At the r2SCAN level, Br_i migration in cubic AlCo (No. 221) (at the highest saddle for diffusion in three dimensions, Br next to 2 Co and 3 Al, host Al displaced off the lattice sites) (remark: run without spin, though r2SCAN would give the crystal moments) shows a lower Br vibrational frequency ħω normal to the jump path in a rigid host lattice of 39 meV and a vibrational quantum of Br for the higher of two modes orthogonal to the reaction coordinate (rigid host) of 44 meV.